Simulation summary

compound	space group	case	theory	remark	formation energy [eV/atom]	lab value
1T-PtSe2	-	2D form, 1-layer-thick film	GGA-PBE	doubtful: it includes the strain energy of another functional's geometry	-0.38	-
rhombohedral NbLiO3	R3c	-	r²SCAN	-	-2.80	formation enthalpy = -1338 kJ/mol, or -2.774 eV/atom
Pb3C2Sn	C2221	-	GGA-PBE	-	1.17	-
SnCuNi2	Ama2	-	MACE-MPA-0 (machine-learned potential)	-	-0.12	-
HfMoSi	Pnma	-	GGA-PBEsol	-	-0.75	-
Hg3Cd2Te5	R3m	-	GGA-PBEsol	-	-0.23	-
Sn4TiS10	C2/m	2D form, 1-layer-thick film	PET-MAD-S 1.6+D3(BJ) (machine-learned potential)	-	-0.71	-
LaYGa2O6	R32	-	GGA-PBE	-	-2.65	-